formula & space group & method & result \\
\hline
MgSnN2 & Pna21 & Boltzmann equation in the hybrid HSE06 & relative coherence contribution to the lattice thermal conductivity at 300 K (BTE, HSE06) 0.21 %; lattice thermal conductivity anisotropy ratio κ$_{max}$/κ$_{min}$ at 300 K (BTE, HSE06) 1.05; lattice thermal conductivity along the least conductive direction at 300 K (BTE, HSE06) 45.35 W/m·K; mean frequency-normalised phonon linewidth at 300 K from HSE06 Boltzmann transport 0.36 %; directionally averaged HSE06 κ$_L$ at 300 K 46.1 W/m·K \\
magnesium phosphide MgP$_4$ & P2$_1$/c, No. 14 & Boltzmann equation in the hybrid HSE06 & relative coherence contribution to the lattice thermal conductivity at 300 K (BTE, HSE06) 2.29 %; lattice thermal conductivity anisotropy ratio κ$_{max}$/κ$_{min}$ at 300 K (BTE, HSE06) 1.53; lattice thermal conductivity along the least conductive direction at 300 K (BTE, HSE06) 6.05 W/m·K; mean frequency-normalised phonon linewidth at 300 K from HSE06 Boltzmann transport 1.05 %; mean phonon thermal conductivity at 300 K from Boltzmann transport with the HSE06 hybrid functional 7.74 W/m·K; average lattice thermal conductivity at 300 K for a grain size of 20 nm (HSE06) 3 W/m·K \\
Rb$_2$InGe$_4$As$_7$ & Cm, No. 8 & Boltzmann equation in the hybrid HSE06 & relative coherence contribution to the lattice thermal conductivity at 300 K (BTE, HSE06) 5.79 %; mean frequency-normalised phonon linewidth at 300 K from HSE06 Boltzmann transport 1.65 % \\
MgGe(BO$_3$)$_2$ & R$\bar{3}$, No. 148 & Boltzmann equation in the hybrid HSE06 & relative coherence contribution to the lattice thermal conductivity at 300 K (BTE, HSE06) 1.80 %; lattice thermal conductivity anisotropy ratio κ$_{max}$/κ$_{min}$ at 300 K (BTE, HSE06) 1.73; lattice thermal conductivity along the least conductive direction at 300 K (BTE, HSE06) 11.83 W/m·K; mean frequency-normalised phonon linewidth at 300 K from HSE06 Boltzmann transport 0.78 %; directionally averaged HSE06 κ$_L$ at 300 K 17.58 W/m·K \\
LuAuO2 & R-3m & Boltzmann equation in the hybrid HSE06 & relative coherence contribution to the lattice thermal conductivity at 300 K (BTE, HSE06) 0.57 %; lattice thermal conductivity anisotropy κ$_{max}$/κ$_{min}$ at 300 K (HSE06) 1.48; phonon thermal conductivity κ$_{ph}$ at 300 K in the direction of poorest heat conduction, calculated with HSE06 13.58 W/m·K; mean relative phonon linewidth at 300 K (HSE06) 1.4 %; mean phonon thermal conductivity at 300 K from Boltzmann transport with the HSE06 hybrid functional 15.77 W/m·K \\
Zn$_2$SiO$_4$ phase III & - & Boltzmann equation in the hybrid HSE06 & relative coherence contribution to the lattice thermal conductivity at 300 K (BTE, HSE06) 1.76 %; lattice thermal conductivity anisotropy ratio κ$_{max}$/κ$_{min}$ at 300 K (BTE, HSE06) 1.38; lattice thermal conductivity along the least conductive direction at 300 K (BTE, HSE06) 11.09 W/m·K; mean frequency-normalised phonon linewidth at 300 K from HSE06 Boltzmann transport 1.23 %; directionally averaged HSE06 κ$_L$ at 300 K 13.7 W/m·K \\
B20 RuSi & - & Boltzmann equation in the hybrid HSE06 & relative coherence contribution to the lattice thermal conductivity at 300 K (BTE, HSE06) 0.49 %; lattice thermal conductivity anisotropy ratio κ$_{max}$/κ$_{min}$ at 300 K (BTE, HSE06) 1.00; lattice thermal conductivity along the least conductive direction at 300 K (BTE, HSE06) 19.63 W/m·K; mean relative phonon linewidth at 300 K (HSE06) 0.5 %; mean phonon thermal conductivity at 300 K from Boltzmann transport with the HSE06 hybrid functional 19.63 W/m·K \\
KNaGdNbO$_5$ & P4/nmm, No. 129 & Boltzmann equation in the hybrid HSE06 & relative coherence contribution to the lattice thermal conductivity at 300 K (BTE, HSE06) 17.88 %; mean frequency-normalised phonon linewidth at 300 K from HSE06 Boltzmann transport 5.52 % \\
Be$_2$PN$_3$ & Cmc2$_1$, No. 36 & Boltzmann equation in the hybrid HSE06 & relative coherence contribution to the lattice thermal conductivity at 300 K (BTE, HSE06) 0.16 %; lattice thermal conductivity anisotropy ratio κ$_{max}$/κ$_{min}$ at 300 K (BTE, HSE06) 1.40; lattice thermal conductivity along the least conductive direction at 300 K (BTE, HSE06) 102.76 W/m·K; mean frequency-normalised phonon linewidth at 300 K from HSE06 Boltzmann transport 0.20 %; directionally averaged HSE06 κ$_L$ at 300 K 121.4 W/m·K \\
Li$_2$MnGeO$_4$ & Pmn2$_1$, No. 31 & Boltzmann equation in the hybrid HSE06 & relative coherence contribution to the lattice thermal conductivity at 300 K (BTE, HSE06) 2.50 %; mean frequency-normalised phonon linewidth at 300 K from HSE06 Boltzmann transport 1.41 % \\
CdAu2O4 & I41/amd & Boltzmann equation in the hybrid HSE06 & relative coherence contribution to the lattice thermal conductivity at 300 K (BTE, HSE06) 3.52 %; lattice thermal conductivity anisotropy ratio κ$_{max}$/κ$_{min}$ at 300 K (BTE, HSE06) 11.22; lattice thermal conductivity along the least conductive direction at 300 K (BTE, HSE06) 1.74 W/m·K; mean relative phonon linewidth at 300 K (HSE06) 1.6 %; directionally averaged HSE06 κ$_L$ at 300 K 13.61 W/m·K \\
SrSi$_6$N$_8$ & Imm2, No. 44 & Boltzmann equation in the hybrid HSE06 & relative coherence contribution to the lattice thermal conductivity at 300 K (BTE, HSE06) 2.83 %; mean frequency-normalised phonon linewidth at 300 K from HSE06 Boltzmann transport 0.99 % \\